| Formula | Functional | Remark | Electronic permittivity of the film along the normal |
|---|---|---|---|
| cubic MgAl2O4(100) on fcc Pd(100) | r2SCAN+rVV10 | this method missed its lab check | 2.94 |
| zircon-type HfSiO4(101) on phosphorene | r2SCAN+rVV10 | this method missed its lab check | 3.77 |
| cubic SrF2(111) on 1L-MoS2 | r2SCAN+rVV10 | this method missed its lab check | 2.18 |
| tetragonal LaOCl(001) on cubic RuAl(100) | r2SCAN+rVV10 | this method missed its lab check | 3.95 |
| SiO2 on Si(001), graded model | r2SCAN+rVV10 | not checked against measurements | 2.07 |
| perovskite YScO3(001) on face-centered cubic Ag(110) | r2SCAN+rVV10 | this method missed its lab check | 4.44 |
| Pm-3m LaAlO3(110), distorted by relaxation, on Fm-3m Pd(110) | r2SCAN+rVV10 | this method missed its lab check | 4.47 |
| a-SiO2 on Ge0.75Si0.25(001), slab 2 of 3 | r2SCAN+rVV10 | not checked against measurements | 2.09 |
| F-43m BN(110) on Fm-3m Pd(100) | r2SCAN+rVV10 | this method missed its lab check | 4.48 |
| Fd-3m C(111) on Fm-3m TiC(100) | r2SCAN+rVV10 | this method missed its lab check | 5.88 |
| P63/mmc BN(0001) on Fm-3m CoSi2(111) | r2SCAN+rVV10 | this method missed its lab check | 2.73 |
| orthorhombic ScAlN2(010) on cubic Ir(100) | r2SCAN+rVV10 | this method missed its lab check | 5.24 |